Crystal & Space group & Functional & Remark & Magnetic moment [μ_B/atom] \\
\hline
Al2Mg2S5 & P-3m1 & rev-vdW-DF2 & - & 0.0 \\
GaTlO2 & Ima2 & r2SCANh & - & 0.0 \\
L12 AlCu3 & Pm-3m & r2SCAN meta-GGA & - & 0.0 \\
GaNdBaO4 & P2_12_12_1 & r2SCAN+rVV10 & 4f moments left out & 0.0 \\